Simulation summary

When the Mg(10-10)/BiOI monolayer contact is calculated with r2SCAN+rVV10 with HSE06 band edges (remark: this method failed a lab check: a barrier's change between two contacts, against spectra), the electron Schottky barrier is -0.81 eV.
When a GaN channel with an a-Ti0.8Ta0.2O2.1 dielectric is calculated with r2SCAN with hybrid band edges (remark: a learned potential made the glass; this method failed a lab check: barrier for electrons), the electron tunneling barrier is 0.885 eV.
We ran r2SCAN with hybrid band edges on a 4H-SiC channel with an a-Al0.7Ta0.3O1.54N0.17 dielectric (remark: a learned potential made the glass; this method failed a lab check: barrier for electrons) and found that its electron tunneling barrier is 0.73 eV.
When fcc Ni(111) on rhombohedral GeSb2Te4(0001) is calculated with r2SCAN+rVV10 with HSE06 band edges (remark: this method failed a lab check: a barrier's change between two metals on one substrate), the electron Schottky barrier is -0.05 eV and the hole Schottky barrier is 0.18 eV.